Calculated properties

| compound | symmetry | theory | heat of formation [eV atom⁻¹] |
|---|---|---|---|
| Ni₄TaZn | #216 | PBEsol | -0.25 |